Simulation summary

Crystal  Space group  Case  Theory  Remark  Substitution energy [eV]
tetragonal BaAuZn2Ge  I4mm, tetragonal  indium on the gold site (In_Au), 1 out of 5  LDA  doubtful: it includes the strain energy of another functional's geometry  0.52
orthorhombic Cd3ZnS2Te2  Pmm2, orthorhombic  iodine on the tellurium site (I_Te) (next to 2 Cd and 2 Zn), 1 out of 8  GGA-PBEsol  -  0.59
tetragonal Sc2Mn2CSi2  I4/mmm, tetragonal  titanium on the scandium site (Ti_Sc), 1 out of 10  PET-OMat-S (machine-learned potential)  -  0.27
rhombohedral RbCl  R3m, rhombohedral  bromine on the chlorine site (Br_Cl) (site 2 of 2), 1 out of 14  LDA  doubtful: it includes the strain energy of another functional's geometry  0.30
tetradymite-type Sb2SeTe2  R-3m  Y substituting for Sb, 1 in 14  rVV10  -  -3.47
Ti6O7  C2/m  Se substituting for O (site 3 of 4), 1 in 14  GGA-PBEsol  -  4.97
orthorhombic MgCrFe2B4  Pmmm, orthorhombic  nitrogen on the boron site (N_B) (3-fold site), 1 out of 16  GGA-PBEsol  -  3.45
Ru6NiAl7  R-3  In substituting for Al (next to 2 Ni and 6 Ru), 1 in 14  LAK  doubtful: it includes the strain energy of another functional's geometry  2.12